Calculated properties

According to scalar-relativistic LDA, an isolated pair of neutral Fe and Ba atoms (lowest electronic state found, relative to the separate atoms) (remark: not checked against measurements) has an energy relative to the separated atoms at R = 1.3 Å of 30.11 eV, an energy relative to the separated atoms at R = 1.4 Å of 17.18 eV, an energy relative to the separated atoms at R = 1.5 Å of 9.073 eV, an energy relative to the separated atoms at R = 1.6 Å of 4.093 eV, an energy relative to the separated atoms at R = 1.8 Å of -0.553 eV and an energy relative to the separated atoms at R = 2 Å of -2.074 eV.
According to harmonic transition-state theory on RPBE//rev-vdW-DF2, cyclo[C(CH(CH3)2)CH2CH2CH(CH3)CHCH](ads) → cyclo[C(CH(CH3)2)CH2CH2C(CH3)CHCH](ads) + H(ads) on Ru(10-11) has a log10 of the rate constant of the forward reaction in s⁻¹ at 200 °C of 12.3, a log10 of the rate constant of the forward reaction in s⁻¹ at 300 °C of 12.5, a log10 of the rate constant of the forward reaction in s⁻¹ at 400 °C of 12.7 and a log10 of the reverse reaction rate per site in s⁻¹ at unit coverages and 300 °C of 8.4.
According to rev-vdW-DF2, the band of the C-C stretch of CH3 bonded to C (one mode per cell) at the reacting site after the step O-H* + Hf(MeCp)2Me(OMe) → O-Hf(MeCp)2(OMe)* + CH4 on hydroxylated α-Al2O3(0001) with a bridging OH density of 15.3 nm⁻² (cell area 1.4 nm²) (remark: such values missed their lab check in r2SCAN+rVV10; the product may have lower forms) has a ν̃_harm of 628 cm⁻¹.
At the r2SCAN+rVV10 level, a free-standing (011) film of 8 cation layers cut from monoclinic (P21/c) HfO2 (at +3% biaxial strain, bare) (remark: not checked against measurements; the k-mesh can miss a band edge) shows an ionisation energy (mean of both faces) of 6.35 eV, an electron affinity χ (two-surface average) of 1.92 eV and a calculated electronic band gap (counting any surface states) of 4.43 eV.
At the r2SCAN+rVV10 on rev-vdW-DF2 geometries level, an ordered monolayer of the thiol C8H18S (R-SH → RS* + ½ H2, R = octyl) on bare Ta(110) (5.21 molecules per nm², 2 per cell) (remark: not checked against measurements) shows an energy of reaction per attached molecule starting from the unfunctionalised substrate and the gas (negative if downhill) of -3.48 eV and a work function of the bare surface of 5.02 eV.
According to rev-vdW-DF2, cyclo[CH2CH2CH2CH2CH2] adsorbed on Mo(321) (remark: this method missed its lab check on binding energies) has an adsorption free energy in the harmonic approximation at 200 °C and 10 Pa of 0.59 eV, an adsorption free energy in the harmonic approximation at 300 °C and 10 Pa of 0.84 eV and an adsorption free energy in the harmonic approximation at 400 °C and 10 Pa of 1.09 eV.
At the r2SCAN on r2SCAN+rVV10 geometries level, a C atom (in C8H12Ir; bonded to H, 2 C and Ir; one of 4 alike) of the adsorbed product of the step O-H* + Ir(EtCp)(cod) → O-Ir(cod)* + EtCpH (cod = 1,5-cyclooctadiene) on α-cristobalite SiO2 (101) with silanol number α_OH = 4.9 nm⁻² (single silanols) (at a coverage of 0.61/nm²) (remark: the product may have lower forms) shows a Bader atomic charge q(C) in the electronic ground state of -0.08 e, a Bader charge on C in the core-hole state, including the charge of the hole of -1.10 e, an increase in the adsorbate's Bader electron population with the core hole (an overestimate of the charge transfer) of 0.14 and a spread of initial-state C 1s binding-energy shifts over like sites (maximum minus minimum) of 0.09 eV.
According to DLPNO-CCSD(T)/CBS//B3LYP-D4 plus ωB97M-V/SMD solvation, the aqueous cleavage of the Si-N bond of SiF3-NHSiH3 (a cluster model of silicon nitride) by HF2⁻ (no further explicit waters, etchant at 1 mol/L, associative path) (remark: this method missed its lab check; the change with temperature is unreliable; with so few waters the separated reactants lie too high, so the etchant seems too reactive; ωB97M-V's Si-N barriers are far below those from measured etch rates) has a log10 k (Eyring, per bond, k in s⁻¹, 80 °C, 1 M etchant) of 5.9.